First-principles data

## NiO2 (nickel(IV) oxide) [Fd-3m]
r2SCANh results
theoretical direct band gap: 2.61 eV
mass per unit volume: 5.09 g/cm3
decomposition energy (negative if stable): 161 meV/atom

## Cs2BeSnTe4 [Fddd]
HSE results
theoretical direct band gap: 1.89 eV
theoretical band gap with SOC: 1.63 eV

## FeSe (ferrous selenide) [I-4m2]
r2SCANh results
theoretical direct band gap: 2.11 eV
mass per unit volume: 4.83 g/cm3
decomposition energy (negative if stable): 10 meV/atom
experiment: FeSe (P4/nmm): density = 6.78 g/cm³

## MgTiN2 [Fd-3m]
HSE results
theoretical direct band gap: 0.99 eV

## Mg2NbS2F3 [P-6m2]
HSE results
theoretical direct band gap: 1.75 eV

## CaBiO2Cl [Pnma]
HSE06+D3 results
theoretical direct band gap: 4.84 eV
mass per unit volume: 5.43 g/cm3
decomposition energy (negative if stable): 46 meV/atom

## MgGeAs2 [I-42d]
HSE results
theoretical direct band gap: 1.57 eV

## MnAlSi [I4mm]
HSE results
theoretical direct band gap: 2.32 eV